{"compound": "B1 F4 K1", "space_group": "#216", "method": "r2SCAN", "formation energy per atom [eV/atom]": -3.19, "expt.": "B1 F4 K1 (Pnma): formation enthalpy -1882 kJ/mol, or -3.251 eV/atom (298 K)"}
{"compound": "inverse spinel MgGa2O4", "space_group": "#74", "method": "HSE06", "formation energy per atom [eV/atom]": -2.24}
{"compound": "CsBiMo2O8", "space_group": "P-3m1", "method": "r2SCAN", "formation energy per atom [eV/atom]": -2.03}
{"compound": "KPH2", "space_group": "Imm2", "method": "r2SCAN", "formation energy per atom [eV/atom]": -0.35}
{"compound": "ordered Ba0.5Sr0.5TiO3", "space_group": "#25", "method": "r2SCAN+rVV10", "formation energy per atom [eV/atom]": -3.50}
{"compound": "Rh1 S1 Sb1", "space_group": "#198", "method": "r2SCAN", "formation energy per atom [eV/atom]": -0.68}
{"compound": "Ac2 Ag1 Ga7", "space_group": "#115", "method": "r2SCAN", "formation energy per atom [eV/atom]": -0.55}
{"compound": "InSn3Ge4", "space_group": "P-43m", "method": "r2SCAN", "formation energy per atom [eV/atom]": 0.07}
{"compound": "In1 S2 Tl1", "space_group": "#15", "method": "r2SCAN+rVV10", "formation energy per atom [eV/atom]": -0.68}
{"compound": "Cd3 Cl6 S8 Ti4", "space_group": "#147", "method": "r2SCAN+D4", "formation energy per atom [eV/atom]": -1.47}
{"compound": "Bi1 Cl5 Hg2", "space_group": "#26", "method": "r2SCAN", "formation energy per atom [eV/atom]": -0.85}
{"compound": "In2Sn17", "space_group": "C2", "method": "r2SCAN", "formation energy per atom [eV/atom]": 0.06}
{"compound": "Ca1 H4 Na1 Pd2", "space_group": "#123", "method": "r2SCAN", "formation energy per atom [eV/atom]": -0.48}
{"compound": "CsZrAu4", "space_group": "P6/mmm", "method": "r2SCAN", "formation energy per atom [eV/atom]": -0.32}
{"compound": "Al2 Mg1", "space_group": "#71", "method": "r2SCAN", "formation energy per atom [eV/atom]": 0.04}
{"compound": "Au2 Na2 Sn1", "space_group": "#166", "method": "PBEsol", "formation energy per atom [eV/atom]": -0.24}
{"compound": "RbAu", "space_group": "Fm-3m", "method": "r2SCAN", "formation energy per atom [eV/atom]": -0.25}
{"compound": "CuScS2", "space_group": "P3m1", "method": "r2SCAN+D4", "formation energy per atom [eV/atom]": -1.51}
{"compound": "Au4 Ba3 Li2", "space_group": "#139", "method": "r2SCAN", "formation energy per atom [eV/atom]": -0.66}
{"compound": "rhombohedral GeTe", "method": "vdW-DF3-opt2", "formation energy per atom [eV/atom]": -0.11, "expt.": "formation enthalpy -7.8 kcal/mol (298 K)"}
{"compound": "Ba1 S4 Zn3", "space_group": "#119", "method": "r2SCAN", "formation energy per atom [eV/atom]": -1.29}
{"compound": "Br6 Pb2 Sn1", "space_group": "#12", "method": "r2SCAN+rVV10", "formation energy per atom [eV/atom]": -0.97}
{"compound": "Si1 Te3 Y1", "space_group": "#148", "method": "optB86b-vdW", "formation energy per atom [eV/atom]": -0.76}
{"compound": "Ba2AcN2I", "space_group": "Pc", "system": "no spin", "method": "r2SCAN+rVV10", "formation energy per atom [eV/atom]": -1.31}